rev-vdW-DF2 run on CoBr2 (space group P-3m1), no spin finished: unit cell dimension a = 3.568 Å, lattice constant c = 5.757 Å, ρ_calc = 5.724 g/cm³, average nearest-neighbor distance = 2.461 Å [measured: CoBr2 (CdI2 type, P-3m1): a = 3.728 Å; CoBr2 (hexagonal, P-3m1): density 4.91 g/cm³ (298 K)]